Simulation summary

Formula & Space group & Method & Result \\
\hline
rhombohedral Cs$_3$Y$_3$ThTe$_8$ & R$\bar{3}$m, rhombohedral & r²SCAN+rVV10 & volume 41 Å3/atom \\
CuTeSe4 & P2/c & r²SCAN+rVV10 & volume 25 Å3/atom \\
rhombohedral YHf$_2$Co$_9$ & R$\bar{3}$m, rhombohedral & DFT-r2SCAN & ΔH$_f$ -0.2 eV/atom \\
tetragonal EuBi$_3$O$_4$Cl$_3$ & I4mm, tetragonal & r²SCAN+rVV10 & volume 19 Å3/atom \\
BaRu2O6 & Pbam & DFT-r2SCAN & electric field gradient V$_{zz}$ at Ba 10.9 ×10²¹ V/m²; EFG asymmetry parameter η at the Ba site 0.17; absolute value of the nuclear quadrupole coupling constant of barium 62.2 MHz; highest NQR transition frequency for Ba 31.2 MHz; electric field gradient V$_{zz}$ at Ru 2.51 ×10²¹ V/m²; EFG asymmetry parameter η at the Ru site 0.74 \\
tetragonal Ir$_5$ZnAl$_4$ & P4/mmm, tetragonal & DFT-r2SCAN & elastic constant C$_{11}$ 425 GPa; elastic constant C$_{12}$ 160 GPa; elastic constant C$_{13}$ 163 GPa; elastic constant C$_{33}$ 410 GPa; elastic constant C$_{44}$ 141 GPa; elastic constant C$_{66}$ 143 GPa \\
trigonal CsCe$_2$Br$_6$ & P$\bar{3}$1m, trigonal & r²SCAN+U & electron effective mass in the ab plane 5.9 m0 \\
BaAu2As4 & Fddd & r²SCAN+rVV10 shifted to the HSE06 gap & n (E ∥ a, λ = 589 nm) 5.19; index of refraction along b at a wavelength of 589 nm 5.03; refractive index n in the crystallographic c direction at λ = 589 nm 4.33 \\
tetragonal Ni$_6$ZnAl & P4/mmm, tetragonal & DFT-r2SCAN & ⟨V$_{Bader}$⟩(Ni) 12.1 Å^3; ⟨V$_{Bader}$⟩(Zn) 10.4 Å^3; ⟨V$_{Bader}$⟩(Al) 4.9 Å^3 \\
triclinic CaCl$_2$·4H$_2$O & P$\bar{1}$, triclinic & r²SCAN+rVV10 & elastic constant C$_{45}$ -2.0 GPa; elastic constant C$_{46}$ -0.3 GPa; elastic constant C$_{56}$ 1.8 GPa \\
triclinic C$_{16}$H$_4$N$_2$S$_2$F$_6$ & P$\bar{1}$, triclinic & DFT-HSE06 & computed minimum direct band gap 3.00 eV; computed E$_g$^SOC 2.94 eV \\
triclinic NiInF$_6$ & P$\bar{1}$, triclinic & r²SCAN+U & shear elastic modulus 31.3 GPa; elastic modulus (E) 73.8 GPa; Poisson's ratio ν 0.18; calculated density 4.83 g/cm3; modulus of hydrostatic compression 34.5 GPa; universal anisotropy factor A$_U$ 4.0 \\
monoclinic RbCeBeSe$_3$ & P2$_1$/m, monoclinic & r²SCAN+rVV10 & electric field gradient V$_{zz}$ at Rb -2.72 ×10²¹ V/m²; EFG asymmetry parameter η at the Rb site 0.15; absolute value of the nuclear quadrupole coupling constant of rubidium 8.78 MHz; highest NQR transition frequency for Rb 4.41 MHz; electric field gradient V$_{zz}$ at Be -0.36 ×10²¹ V/m²; EFG asymmetry parameter η at the Be site 0.24 \\
orthorhombic Ti$_2$V$_2$Ga$_3$ & Cmmm, orthorhombic & DFT-r2SCAN & interband part of Im ε(ω) at a photon energy of 0.5 eV 67; interband part of Im ε(ω) at a photon energy of 0.75 eV 39; interband part of Im ε(ω) at a photon energy of 1 eV 32; interband part of Im ε(ω) at a photon energy of 1.25 eV 28; interband part of Im ε(ω) at a photon energy of 1.5 eV 27; interband part of Im ε(ω) at a photon energy of 2 eV 24 \\
tetragonal Y$_2$ZrIn & P4/mmm, tetragonal & DFT-r2SCAN & unscreened free-carrier plasma energy ħω_p 2.26 eV; smallest eigenvalue of the unscreened plasma frequency tensor 2.03 eV; energy of the lowest plasmon mode 13.27 eV; Q$_{LSP}$ (−ε′/ε″) at 633 nm 0.24; solar absorptivity of the opaque material 44 %; luminous transmittance T$_{lum}$ for a 10 nm thin film 29 % \\
monoclinic AlVTe$_2$O$_8$ & P2$_1$/c, monoclinic & r²SCAN+rVV10 & ⟨V$_{Bader}$⟩(Al) 3.3 Å^3; ⟨V$_{Bader}$⟩(V) 7.2 Å^3; ⟨V$_{Bader}$⟩(Te) 16.5 Å^3; ⟨V$_{Bader}$⟩(O) 13.6 Å^3 \\